Computed values

CsBeP (space group P-6m2) | PET-MAD-S 1.6 (machine-learned potential) | bulk modulus B 45 GPa
SrLiBi (space group P-6m2) | DFT (PBEsol) | bulk modulus B 30 GPa
BaAuAlGe2 (space group I4mm) | MACE-MPA-0 (machine-learned potential) | bulk modulus B 54 GPa
InAlGaAs$_{2}$Sb (space group Cm) | MACE-MPA-0 (machine-learned potential) | bulk modulus B 51 GPa
InAl$_{2}$ (space group I4/mmm) | PET-OMat-S (machine-learned potential) | bulk modulus B 51 GPa
HfCu (space group P4/nmm) | HISS | bulk modulus B 130 GPa
Mn$_{5}$Co (space group P-62m) | MEAM (force field) | bulk modulus B 148 GPa
Fe2Zn2OSe3 (space group C222) | DFT (PBEsol) | bulk modulus B 72 GPa
LiInS$_{2}$ (space group P3m1) | PET-MAD-S 1.6 (machine-learned potential) | bulk modulus B 52 GPa
Zn$_{2}$Ag$_{2}$Al (space group I4/mmm) | PET-MAD-S 1.6 (machine-learned potential) | bulk modulus B 88 GPa
HfZnNiAl (space group F-43m) | SevenNet-l3i5 (machine-learned potential) | bulk modulus B 122 GPa
Mg$_{2}$Y$_{3}$Al (space group P-3m1) | PET-OMAD-S (machine-learned potential) | bulk modulus B 47 GPa
YZrZn$_{4}$ (space group F-43m) | HSE06 hybrid DFT | bulk modulus B 84 GPa
Ba$_{3}$SrZn$_{2}$As$_{2}$Sb$_{2}$ (space group Pm) | DFT (PBEsol) | bulk modulus B 28 GPa
MgCrCl$_{6}$ (space group R-3) | HSE06 hybrid DFT | bulk modulus B 28 GPa
MnHg$_{3}$Se$_{4}$ (space group P-42m) | MACE-MPA-0 (machine-learned potential) | bulk modulus B 40 GPa